At the r²SCAN level, orthorhombic Pd4AuTe (space group Cmmm) shows an imaginary dielectric function ε_2 (interband only) at 3 eV of 8.7 and an imaginary dielectric function ε_2 (interband only) at 5 eV of 6.7.

According to r²SCAN, orthorhombic ZrTiRu (space group Cmcm) has an imaginary dielectric function ε_2 (interband only) at 3 eV of 20 and an imaginary dielectric function ε_2 (interband only) at 5 eV of 13.

According to r²SCAN, orthorhombic Ta4BC2 (space group Cmcm) has an imaginary dielectric function ε_2 (interband only) at 3 eV of 14 and an imaginary dielectric function ε_2 (interband only) at 5 eV of 12.

According to r²SCAN, tetragonal BaZn9Al2 (space group I4_1/amd) has an imaginary dielectric function ε_2 (interband only) at 3 eV of 15 and an imaginary dielectric function ε_2 (interband only) at 5 eV of 3.2.